Simulation summary

compound; symmetry; system; method; remark; surface formation energy [J m-2]; measured
(010) FeCu₄Al₅ surface; C2/m, #12; 4.0 Å thick film; EAM (force field); -; 1.22; -
(10-10) AuCuSn₂ surface; P-3m1, #164; 3.7 Å thick film; PET-OMat-S (machine-learned potential); -; 0.55; -
(110) rock salt NaCl surface; Fm-3m, #225; 8.0 Å thick film; r²SCAN; doubtful: it includes the strain energy of another functional's geometry; 0.38; NaCl (Fm-3m): surface energy 0.3 J/m² (experimental)
(001) B27 TiSi surface; -; 5.0 Å thick film; LDA; doubtful: it includes the strain energy of another functional's geometry; 2.75; -
(11-20) ordered In₀.₅Al₀.₅P₀.₅As₀.₅ surface; R3m, #160; 8.2 Å thick film; PBE; -; 0.52; -
(110) PtCdPb surface; F-43m, #216; 11.5 Å thick film; PBE; doubtful: it includes the strain energy of another functional's geometry; 0.64; -
(100) NbMoAs₂ surface; Imm2, #44; 8.3 Å thick film; r²SCAN; doubtful: it includes the strain energy of another functional's geometry; 2.04; -
(10-10) NiAs-type SnCu surface; -; 10.7 Å thick film; PBEsol; -; 0.96; -
(010) NiCuAl surface; Cm, #8; 8.2 Å thick film; PBE; -; 1.67; -
(100) Ga₂AlSbAs₂ surface; I-4m2, #119; 4.1 Å thick film; PBEsol; -; 0.55; -
(100) Au₃CuSn₄ surface; C2/m, #12; 10.8 Å thick film; PET-MAD-S 1.6 (machine-learned potential); -; 0.89; -
(11-20) ordered CdS₀.₅Te₀.₅ surface; P3m1, #156; 8.6 Å thick film; LDA; -; 0.29; -
(010) NbWMo surface; Fmm2, #42; 11.3 Å thick film; MACE-MPA-0 (machine-learned potential); -; 2.81; -
(110) HfSiO₄ surface; F-43m, #216; 11.7 Å thick film; PBE; doubtful: it includes the strain energy of another functional's geometry; 1.56; -
dhcp Al; P63/mmc; (0001) surface, 11.8 Å film; r²SCAN; -; 0.95; Al (Fm-3m): mean surface energy 0.98 J/m² (solid-vapor surface)
(11-20) CoCu surface; P-6m2, #187; 3.7 Å thick film; MEAM (force field); -; 1.71; -